Calculated properties

With r²SCAN+rVV10+SOC, we obtain for In₄Ga₂As₃Sb₃ [No. 156] a calculated E_LUMO − E_HOMO of 0.000 eV.
With AM05, we obtain for a Cr_Mn center in tetragonal perovskite potassium trifluoromanganate [No. 140] (1 of 8 replaced) a calculated max. energy gap near EF of 1.031 eV and a calculated E_LUMO − E_HOMO of 0.159 eV.